DFT results

- amorphous InGaZnO4 cooled from the melt at 270 K/ps, O atom (bonded to 1 In and 3 Zn; 2.86 Å from the defect) at an O vacancy holding one H (charge +1; as H on metal; the missing O was bonded to 2 In and 2 Zn; nearest metals Zn at 2.0 Å, Zn at 2.0 Å, In at 2.1 Å, Zn at 3.2 Å and Ga at 3.3 Å): HSE06 on r²SCAN geometries (remark: such values missed their lab check; a learned potential made the glass; includes a lasting rearrangement of the glass) NQCC C_Q for ¹⁷O -3.96 MHz